Calculated properties

Within HSE06, Na2SnCl4 in Cmmm is found to have a calculated smallest direct gap of 4.03 eV.

Within LDA, Mg6PdAl2 in P-62m (compare: mixture) is found to have a LDA-calculated energy gap of 0.00 eV.

Within r2SCAN, BiSbO2S in Cmcm is found to have a volume per atom of 17.0 A^3/atom.

Within HSE06, Ba2BiScO6 in Fm-3m is found to have a calculated electronic band gap of 3.47 eV.

Within Boltzmann equation in PET-MAD, on a structure that the potential relaxed and DFT didn't, Pb2LuSbO6 in C2/c (temperature: 300, grain: 20) is found to have an average κL at room temperature (MLIP, BTE) of 1.27 W/m-K, a maximum directional lattice thermal conductivity κ_lat at room temperature (BTE with MLIP force constants) of 1.32 W/m-K, a lowest principal lattice thermal conductivity (LTC) at room temperature from a phonon BTE calculation with a machine learning potential (MLP) of 1.24 W/m-K, a highest-to-lowest directional ratio of lattice thermal conductivity κl at room temperature obtained by solving the BTE with a machine learning potential (MLP) of 1.06, a Tr(κL)/3 of the isotope-pure crystal at room temperature from the phonon Boltzmann equation with an ML interatomic potential of 1.27 W/m-K and an average fractional linewidth Γ/ω at room temperature from the phonon BTE with an ML potential of 5.9 %.

Within HSE06, Rb2CuGaF6 in Fm-3m is found to have a total magnetic moment per atom of 0.00 μB per atom.

buetschliite (K2Ca(CO3)2) was studied in r2SCAN, where its formation energy equals -2.17 eV/atom.

Pd2In3 in P-3m1 was studied in r2SCAN, where its flat-surface solar absorptance equals 39 %, its LSPR quality factor −ε′/ε″ (λ = 532 nm) equals 0.31, its optical reflectance for 532 nm light equals 58 %, its visible light transmission (VLT) at 10 nm film thickness equals 23 %, its reflectance difference between polarizations at 532 nm equals 0 points and its principal plasma energy ratio ħω_p,mid/ħω_p,max equals 1.

KTlC4 in Immm was studied in r²SCAN+rVV10, where its crystallographic density Dx equals 4.10 g/cm3, its energy relative to competing phases equals 43 meV/atom, its atomization energy per atom equals 5.72 eV/atom and its D(EF) equals 0.30 per eV per atom.

Li2AuSb in R3m was studied in r²SCAN+rVV10, where its formation energy equals -0.53 eV/atom.

TlZn2SbTe4 in P-3m1 was studied in r²SCAN+rVV10, where its min. optical phonon freq. (Γ point) equals 10 cm⁻¹ and its highest zone-centre vibrational frequency including the LO shift equals 200 cm⁻¹.

Within HSE06, tetragonal CsAgCl2 is found to have a calculated smallest direct gap of 4.04 eV.